crystal  symmetry  functional  Li–neighbour distance averaged over the 4 closest atoms [angstrom]
Li2CaBr4  C2/m  GGA-PBEsol  2.548
LiCuHPS$_4$  P1  GGA-PBEsol  2.405
LiAgIn$_4$Se$_6$I$_2$  P1  GGA-PBEsol  2.582
LiAgCuPS$_4$  Aem2  HSE  2.531